With r2SCAN, we obtain for a Ga atom (bonded to 5 O; to 4 O without the defect; 2.55 Å from the defect) at interstitial H (charge +1; as a hydroxyl; nearest metals Ga at 2.4 Å, Ga at 2.5 Å, Ga at 2.6 Å, Ga at 2.6 Å and Ga at 2.7 Å) in amorphous Ga2O3 (remark: not checked against measurements; a learned potential made the glass; without the cell's charged background, about 0.2 eV higher per unit of positive charge; with the core hole its sign may differ) a Ga 1s BE shift (initial state only) vs. mean Ga BE of the defect-free film of 0.14 eV and an initial-state contribution to the Ga 1s binding energy shift, referenced to the same atom with no defect present of 0.20 eV.
Calculations on perovskite SrTiO3 with 3 Ba for Sr in 4 formula units (lowest arrangement found, (001) film at -1% biaxial strain, space group Pm, pseudocubic axes a ≤ b) with PBEsol (remark: not checked against measurements; functionals give different space groups; for one orientation of the dopants) yield an a-axis lattice constant of 3.926 Å, a lattice constant b of 3.926 Å, a unit cell parameter c of 4.023 Å, a volume per f.u. of 62.00 Å3, a mean metal–anion–metal bridging angle between octahedra of 173.8 ° and a largest departure of a unit-cell angle from 90° of 0.1 °.
With r2SCAN+rVV10, we obtain for V_O near the m-HfO2(001)/a-SiO2 interface (5.9 Å into the monoclinic HfO2 from interface 1, total charge 0, reaction: among the atoms of the O vacancy + H2, a step that breaks Hf-H, Hf-H and Hf-H and forms Hf-H and Hf-H) (remark: one path at one site in one model; not checked against measurements) a formation energy of the initial state from the neutral site and gas-phase H2 of -1.12 eV and an energy of the final state with respect to the neutral site plus free H2 of -0.99 eV.
With rev-vdW-DF2//r2SCAN+rVV10, we obtain for the reaction O-H* + SiMe3Cl → O-SiMe2Cl* + CH4 (first ligand exchange) on amorphous SiO2 with 4.1×10¹⁴ OH/cm² (in-plane supercell area 1.45 nm²) (remark: r2SCAN+rVV10 missed its lab check on barriers; one patch of a glass that a learned potential made) an energy barrier measured from the adsorbed state of 2.01 eV, a TS energy vs. separated reactants of 1.19 eV, an activation energy of the reverse reaction starting from the adsorbed products of 3.00 eV and an overall activation energy, largest rise from any state to a later one, with desorption included of 2.01 eV.
Calculations on the gas-phase dissociative electron attachment e⁻ + RhCp(CO)(N2) → Rh(CO)(N2) + Cp⁻ with ωB97M-V//ωB97X-D3(BJ) (remark: not checked against measurements) yield a reaction threshold energy from thermochemistry at 0 K of 1.28 eV.
Calculations on the gas-phase reaction [TiI4]2 → 2 TiI4 with PBE0-D3(BJ) (remark: not checked against measurements; the dimer is a loose pair) yield a ΔH_diss(298 K) of 25.8 kJ mol⁻¹ and an entropy of reaction, ΔS_rxn (T = 298 K, P = 1 bar) of 166 J/(mol K).
Calculations on the Mo-H pair (Mo on Cu's site and interstitial H) in Cu [Fm-3m] (108-site supercell, 1.87 Å apart, sharing 4 host neighbours, H beside 5 Cu) with RPBE on rescaled r2SCAN geometries (remark: not checked against measurements) yield a pair binding energy (positive when binding is favorable) of 0.266 eV.
Calculations on the reaction NbCp(CO)4(g) + 2 SiH3N(CH3)2(g) → NbSi2(s) + 2 CH3NCH2(g) + 5/3 CH3CCH(g) + 4 CO(g) + 19/6 H2(g) with ωB97M-V with measured sublimation enthalpies and rev-vdW-DF2's formation energy of the solid (remark: this method missed its lab check) yield a heat of reaction at 298 K (ΔH) of 4.65 eV.
Calculations on Hf0.5Zr0.5O2 in the monoclinic P21/c structure, Sc content 6.25% of cation sites, oxygen-vacancy content 1.56% compensating and 1.56% uncompensated, per oxygen site (zero stress, one Hf15Zr15Sc2O62 special quasirandom structure (SQS)) with LDA (remark: not checked against measurements) yield an energy relative to the polar orthorhombic Pca2_1 phase of -37.6 meV per formula unit.
Calculations on the second transition state in the aqueous cleavage of the Si-C bond of SiF3-CH3 (a cluster model of a low-k organosilicate) by H3PO4 (3 further explicit waters, etchant at 1 mol/L, associative path; at this point: Si-O forms, Si-C breaks and H transfer) with ωB97M-V/SMD//B3LYP-D4 yield a Wiberg bond order (WBO) of the silicon–carbon bond to the leaving group of 0.44, a charge of the central Si in Knizia's intrinsic atomic orbital scheme of 2.00 e and an intrinsic atomic orbital (IAO) charge of the departing carbon of -0.86 e.
Calculations on thermal (plasma-free) ALD of Ru on Ru(0001), Ru3(CO)12 + (CH3)2NNH2 chemistry (doses: 10 Pa for 2 s then 100 Pa for 10 s, with 5 s purges) with a mean-field microkinetic model on RPBE//rev-vdW-DF2 (worse than guessing on published processes) (remark: this model missed its lab check; the model has no sink for the precursor's carbon, so any that stays limits growth; unlimited, CVD-like growth from an endless supply of gas, with solid C favoured) yield a net GPC (Ru, 100 °C) of 850 atoms/nm², a net GPC (Ru, 200 °C) of 110000 atoms/nm² and a net GPC (Ru, 300 °C) of 150000 atoms/nm².
With HISS, we obtain for an O vacancy occupied by a single H atom in amorphous In-Ga-Zn-O (In:Ga:Zn = 5:1:3) (Fermi level at the conduction band minimum (CBM), statistics over 12 possible electron trap sites) (remark: a learned potential made the glass; not checked against measurements) a percentage of sites with q = +1 as the lowest-energy charge state of 100 %.
With r2SCAN, we obtain for an O vacancy (charge +1; the missing O was bonded to 1 Ga and 2 Zn; nearest metals Zn at 1.7 Å, Ga at 1.9 Å, Zn at 2.1 Å, Ga at 3.1 Å and Ga at 3.4 Å) in a-GaZnO (Ga:Zn = 1:1) (remark: not checked against measurements; a learned potential made the glass; this form is never the stable one in HSE06) a standard deviation σ of the entire In, Ga and H hyperfine pattern in ESR of 42.7 mT, an overall ESR hyperfine broadening from In, Ga and H nuclei (standard deviation σ, single dominant nucleus excluded) of 2.8 mT and a participation ratio (PR) of the spin density as a fraction of a roughly 160-atom cell of 0.048.
Calculations on the reaction Ru(chd)(CO)3 → C9H7O3Ru* + H* (by C-H scission, on the surface's metal atoms; Ru(chd)(CO)3 = tricarbonyl(1,3-cyclohexadiene)ruthenium) at a full inhibitor layer of butylphosphonic acid (bound by BuPO3H2 → PC4H10O3* + ½ H2; 5.6 per nm²), less one molecule per cell, on clean TiN(100) surface (in-plane cell area 1.78 nm²) with r2SCAN+rVV10 (remark: not checked against measurements; from a constrained structure, not a true saddle) yield an apparent activation energy relative to the separated reactants of 3.05 eV, a reaction barrier from the adsorbed state of 3.64 eV and a ΔE_TS = E_TS(with inhibitor) − E_TS(without inhibitor), best site on each surface of 3.40 eV.
Calculations on an In atom (with a share of the trapped electrons; neighbours O at 2.07 and 2.19 Å; nearest metal Zn at 2.67 Å; 1.97 Å from the defect) at an O vacancy holding one H (charge -1; as H on metal; the missing O was bonded to 3 In and 1 Zn; nearest metals Zn at 1.6 Å, In at 2.0 Å, In at 2.3 Å, In at 2.5 Å and Ga at 3.6 Å) in amorphous InGaZnO4 with HSE06 on r2SCAN geometries (remark: such values missed their lab check, which had only other elements; a learned potential made the glass; metals trap two of the electrons, and in HSE06 such forms are almost never as stable as charge +1; the sign means little, as η is near 1) yield a ¹¹⁵In NQCC (C_Q) of 548 MHz and an electric field gradient asymmetry parameter of 0.97.
Calculations on a free-standing (101) film of 6 cation layers cut from polar orthorhombic (Pmn21) HfO2 (indexed on a 3.4 × 5.1 × 3.8 Å cell, 1×2 cell, with 1 × (O²⁻ added on the positive face and O²⁻ taken off on the negative face) per 52 Å² cell) with r2SCAN+rVV10 (remark: not checked against measurements; it may have no barrier to the lower form; only metastable) yield a Δd_1,2/d_bulk (cation layers counted from the positive-polarization face) of -0.9 %, a Δd_2,3/d_bulk (cation layers counted from the positive-polarization face) of 0.1 %, a Δd_3,4/d_bulk (cation layers counted from the positive-polarization face) of 0.9 %, a Δd_4,5/d_bulk (cation layers counted from the positive-polarization face) of 4.1 % and a Δd_5,6/d_bulk (cation layers counted from the positive-polarization face) of 0.8 %.
With r2SCAN, we obtain for Sb_Cu in cuprite Cu2O a d_min(Sb–O), q = -1 of 2.25 Å, a Sb displacement from the ideal lattice site, charge state -1 of 0.49 Å, a d_min(Sb–O), q = -2 of 2.29 Å and a Sb displacement from the ideal lattice site, charge state -2 of 0.52 Å.
Calculations on the elementary step SiFI2* → SiFI* + I* on the Ni-terminated (100) surface of δ-Ni2Si (axes b < a < c) with harmonic transition-state theory on optB88-vdW//rev-vdW-DF2 (remark: the same calculation in rev-vdW-DF2 missed its lab check on barriers; no saddle, as the path falls straight to the products) yield a base-10 logarithm of the forward reaction rate constant in s⁻¹ at 200 °C of 11.7, a base-10 logarithm of the forward reaction rate constant in s⁻¹ at 300 °C of 11.8 and a base-10 logarithm of the forward reaction rate constant in s⁻¹ at 400 °C of 11.9.
With ωB97M-V//ωB97X-D3(BJ), we obtain for the gas-phase dissociative electron attachment e⁻ + IrO2Cl2 → IrO2Cl + Cl⁻ (remark: not checked against measurements) a reaction threshold energy from thermochemistry at 0 K of -2.27 eV.
Calculations on Ga-As bond oxidation in an aqueous medium with Br2 as the oxidizing agent (GaAs represented by a GaCl2(H2O)-AsH2 cluster) (1 M etchant, +3 explicit H2O, multi-step oxidation) with ωB97M-V/SMD//B3LYP-D4 (remark: this method missed its lab check; in ωB97M-V/SMD it lies below a neighboring minimum, so is no barrier from that side; includes the metal's uptake of water; the metal may hold too few waters) yield a relative Gibbs energy of TS5 (H transfer, 25 °C, separated reactants = 0) of -125.1 kJ mol⁻¹.
Calculations on anti-ThCr2Si2-type La2BiO2 (crystal structure from r2SCAN) with HSE06 yield an areal ballistic conductance for transport normal to the (001) plane of 0.00800 ×10¹⁵ S/m², an areal ballistic conductance for transport normal to the (100) plane of 0.282 ×10¹⁵ S/m², an areal ballistic conductance for transport normal to the (110) plane of 0.363 ×10¹⁵ S/m², an areal ballistic conductance for transport normal to the (101) plane of 0.271 ×10¹⁵ S/m² and an areal ballistic conductance for transport normal to the (111) plane of 0.356 ×10¹⁵ S/m².
Calculations on Ru_Ti in Pb2ZrTiO6 [R3m] with r2SCAN with HSE06 band edges yield a ZPL position for electron capture by a center of charge +1 of 2.03 eV, a Franck–Condon shift for electron capture at charge +1 of 0.62 eV, an avg. phonon energy (e⁻ capture at q = +1) of 75 meV, a lower bound to the Huang-Rhys S factor for electron capture at a centre in charge state +1 of 8.3, a classical barrier height E_b for radiationless electron capture at defect charge +1 of 0.80 eV and an emission linewidth at 300 K for electron capture by the +1 charge state of 0.54 eV.
With r2SCAN, we obtain for Zn on Be's site in wurtzite BeO [P63mc] (neutral) a d_Zn–O (4 nearest O) of 1.88 Å and a harmonic zinc–oxygen stretch constant for the 4 closest oxygen atoms of 12.2 eV/Å².
Calculations on a free-standing (101) film of 4 cation layers cut from polar orthorhombic (Pca21) Hf0.5Zr0.5O2 (polar axis c, Hf and Zr in alternate planes, with 3 H2O taken up on each face and 1 × (H⁺ taken off on the positive face and H⁺ added on the negative face) per 37 Å² cell) with r2SCAN+rVV10 (remark: not checked against measurements; sensitive to the arrangement of H) yield a vacuum level offset ΔE_vac (positive polar face minus negative polar face) of 1.12 eV and an ionisation potential shift relative to the clean slab (measured from the bulk valence band maximum, averaged over the two faces) of -0.15 eV.